Computed values

When Pt on Si's site next to interstitial F in diamond cubic Si (space group Fd-3m) (charge -1, C1 but nearly Cs symmetry, atom: the defect's F, with 1 Si as neighbours) is calculated with DFT (r2SCAN) (remark: further local modes may be missing), the on-site force constant along the stiffest axis (all other atoms fixed) is 25.6 eV/Å², the on-site force constant along the intermediate principal axis (all other atoms fixed) is 2.75 eV/Å² and the on-site force constant along the softest direction (all other atoms fixed) is 1.16 eV/Å².
When C on Si's site next to Sc on Si's site in 4H-SiC (space group P63mc) (4H polytype, charge 0, Cs symmetry, atom: the defect's C, with 3 C as neighbours) is calculated with DFT (r2SCAN), the on-site force constant along the stiffest axis (all other atoms fixed) is 44.0 eV/Å², the on-site force constant along the intermediate principal axis (all other atoms fixed) is 28.7 eV/Å² and the on-site force constant along the softest direction (all other atoms fixed) is 16.6 eV/Å².
We ran DFT (r2SCAN) on a hafnium atom occupying a silicon lattice site next to oxygen in an interstitial position in beta-Si3N4 (charge -2, C1 but nearly Cs symmetry, atom: the defect's O, with 1 Si and 1 Hf as neighbours) and found that its on-site force constant along the stiffest axis (all other atoms fixed) is 39.8 eV/Å², its on-site force constant along the intermediate principal axis (all other atoms fixed) is 13.7 eV/Å² and its on-site force constant along the softest direction (all other atoms fixed) is 4.48 eV/Å².
When a silicon atom occupying a hafnium lattice site next to the oxygen self-interstitial in monoclinic HfO2 (charge 0, at a 4-fold site of O, C1 symmetry, atom: the defect's O, with 1 O, 1 Si and 2 Hf as neighbours) is calculated with DFT (r2SCAN), the on-site force constant along the stiffest axis (all other atoms fixed) is 32.3 eV/Å², the on-site force constant along the intermediate principal axis (all other atoms fixed) is 14.7 eV/Å² and the on-site force constant along the softest direction (all other atoms fixed) is 4.34 eV/Å².
When a nitrogen atom occupying an oxygen lattice site next to fluorine in an interstitial position in alpha-quartz SiO2 (charge -1, C1 symmetry, atom: the defect's F, with 1 Si as neighbours) is calculated with DFT (r2SCAN), the on-site force constant along the stiffest axis (all other atoms fixed) is 19.7 eV/Å², the on-site force constant along the intermediate principal axis (all other atoms fixed) is 7.63 eV/Å² and the on-site force constant along the softest direction (all other atoms fixed) is 4.39 eV/Å².
We ran DFT (r2SCAN) on fluorine in an interstitial position next to hydrogen in an interstitial position in bixbyite In2O3 (charge 0, C1 symmetry, atom: the defect's H, with 1 O as neighbours) and found that its on-site force constant along the stiffest axis (all other atoms fixed) is 41.8 eV/Å², its on-site force constant along the intermediate principal axis (all other atoms fixed) is 3.39 eV/Å², its on-site force constant along the softest direction (all other atoms fixed) is 3.16 eV/Å² and its harmonic zero-point energy difference (H minus D) is 93 meV.
When a nitrogen atom occupying an oxygen lattice site in corundum (Al2O3) (charge 0, C2 symmetry, atom: the defect's N, with 4 Al as neighbours) is calculated with DFT (r2SCAN), the on-site force constant along the stiffest axis (all other atoms fixed) is 25.2 eV/Å², the on-site force constant along the intermediate principal axis (all other atoms fixed) is 19.0 eV/Å² and the on-site force constant along the softest direction (all other atoms fixed) is 10.7 eV/Å².
We ran DFT (r2SCAN) on a carbon atom occupying an oxygen lattice site in monoclinic ZrO2 (space group P2_1/c, no. 14) (charge +3, at a 3-fold site of O, C1 symmetry, atom: the defect's C, with 2 O and 3 Zr as neighbours) and found that its on-site force constant along the stiffest axis (all other atoms fixed) is 31.4 eV/Å², its on-site force constant along the intermediate principal axis (all other atoms fixed) is 27.8 eV/Å² and its on-site force constant along the softest direction (all other atoms fixed) is 9.41 eV/Å².
We ran DFT (r2SCAN) on nitrogen in an interstitial position in monoclinic InGaZnO4 (space group P2/m, no. 10) (Ga and Zn ordered in rows, charge +2, C1 symmetry, atom: the defect's N, with 2 O and 1 In as neighbours) (remark: further local modes may be missing) and found that its on-site force constant along the stiffest axis (all other atoms fixed) is 50.9 eV/Å², its on-site force constant along the intermediate principal axis (all other atoms fixed) is 32.2 eV/Å² and its on-site force constant along the softest direction (all other atoms fixed) is 2.27 eV/Å².
We ran DFT (r2SCAN) on C on B's site next to C on B's site in BN (space group F-43m) (charge +1, Cs symmetry, atom: the defect's C with the shorter distance to its nearest N, with 4 N as neighbours) and found that its on-site force constant along the stiffest axis (all other atoms fixed) is 44.1 eV/Å², its on-site force constant along the intermediate principal axis (all other atoms fixed) is 37.5 eV/Å² and its on-site force constant along the softest direction (all other atoms fixed) is 35.3 eV/Å².
When nitrogen on a lattice site next to silicon on a lattice site in diamond-cubic Ge (space group Fd-3m, no. 227) (at the measured lattice, charge 0, Cs symmetry, atom: the defect's N, with 1 Si and 2 Ge as neighbours) is calculated with DFT (r2SCAN), the on-site force constant along the stiffest axis (all other atoms fixed) is 18.3 eV/Å², the on-site force constant along the intermediate principal axis (all other atoms fixed) is 11.1 eV/Å² and the on-site force constant along the softest direction (all other atoms fixed) is 3.03 eV/Å².
When a sulfur atom occupying an oxygen lattice site next to hydrogen in an interstitial position in β-Ga2O3 (space group C2/m, no. 12) (charge +1, at a 3-fold site of O, C1 symmetry, atom: the defect's H, with 1 O as neighbours) is calculated with DFT (r2SCAN) (remark: the structure may be metastable in r2SCAN), the on-site force constant along the stiffest axis (all other atoms fixed) is 41.7 eV/Å², the on-site force constant along the intermediate principal axis (all other atoms fixed) is 3.53 eV/Å², the on-site force constant along the softest direction (all other atoms fixed) is 1.54 eV/Å² and the harmonic zero-point energy difference (H minus D) is 88 meV.
We ran DFT (r2SCAN) on N on S's site next to a vacancy of S in 2H-MoS2 (space group P63/mmc) (2H polytype, at the measured lattice, charge +1, C3v symmetry, atom: the defect's N, with 3 Mo as neighbours) (remark: the structure may be metastable in r2SCAN) and found that its on-site force constant along the stiffest axis (all other atoms fixed) is 23.8 eV/Å², its on-site force constant along the intermediate principal axis (all other atoms fixed) is 23.6 eV/Å² and its on-site force constant along the softest direction (all other atoms fixed) is 8.63 eV/Å².
When a fluorine atom occupying an oxygen lattice site in tetragonal HfSiO4 (space group I4_1/amd, no. 141) (charge +1, Cs symmetry, atom: the defect's F, with 1 Si and 2 Hf as neighbours) is calculated with DFT (r2SCAN), the on-site force constant along the stiffest axis (all other atoms fixed) is 24.6 eV/Å², the on-site force constant along the intermediate principal axis (all other atoms fixed) is 6.38 eV/Å² and the on-site force constant along the softest direction (all other atoms fixed) is 3.54 eV/Å².
When C on O's site next to C on O's site in HfZrO4 (space group Pc) (polar orthorhombic phase, Hf and Zr in alternate (001) planes, charge 0, at a 4-fold site of O, C1 symmetry, atom: one of the defect's two C, with 1 C, 2 Zr, 2 Hf and 2 O as neighbours) is calculated with DFT (r2SCAN), the on-site force constant along the stiffest axis (all other atoms fixed) is 46.1 eV/Å², the on-site force constant along the intermediate principal axis (all other atoms fixed) is 20.3 eV/Å² and the on-site force constant along the softest direction (all other atoms fixed) is 6.97 eV/Å².
When a vacancy of Se next to interstitial H in 2H-WSe2 (space group P63/mmc) (2H polytype, at the measured lattice, charge +1, C3v symmetry, atom: the defect's H, with 3 W as neighbours) is calculated with DFT (r2SCAN), the on-site force constant along the stiffest axis (all other atoms fixed) is 4.03 eV/Å², the on-site force constant along the intermediate principal axis (all other atoms fixed) is 2.49 eV/Å², the on-site force constant along the softest direction (all other atoms fixed) is 2.42 eV/Å² and the harmonic zero-point energy difference (H minus D) is 48 meV.
We ran DFT (r2SCAN) on N on As's site next to a vacancy of As in zinc-blende GaAs (space group F-43m) (charge -1, C1 symmetry, atom: the defect's N, with 4 Ga as neighbours) and found that its on-site force constant along the stiffest axis (all other atoms fixed) is 10.8 eV/Å², its on-site force constant along the intermediate principal axis (all other atoms fixed) is 10.2 eV/Å² and its on-site force constant along the softest direction (all other atoms fixed) is 8.08 eV/Å².
We ran DFT (r2SCAN) on a lithium atom occupying an aluminum lattice site next to hydrogen in an interstitial position in 2H-AlN (charge 0, Cs but nearly C3v symmetry, atom: the defect's H, with 1 N and 1 Li as neighbours) and found that its on-site force constant along the stiffest axis (all other atoms fixed) is 43.6 eV/Å², its on-site force constant along the intermediate principal axis (all other atoms fixed) is 2.02 eV/Å², its on-site force constant along the softest direction (all other atoms fixed) is 1.59 eV/Å² and its harmonic zero-point energy difference (H minus D) is 85 meV.